We ran rev-vdW-DF2//r²SCAN+rVV10 on the reaction O-H* + MoO2Cl2 → O-MoO2Cl* + HCl at a full inhibitor layer of 1,3-dimethylimidazol-2-ylidene (bound by IMe + H* → C5H9N2*; 0.7 per nm²) on amorphous SiO2 with 4.1 OH per nm² (1.45 nm² cell) (remark: not checked against measurements; one patch of a glass that a learned potential made; the slab has a lower form) and found that its apparent activation energy relative to the separated reactants is -0.04 eV, its ETS − EIS, with the adsorbed state as initial state (IS) is 1.22 eV and its reaction energy to the adsorbed products, relative to the separated reactants is -0.18 eV.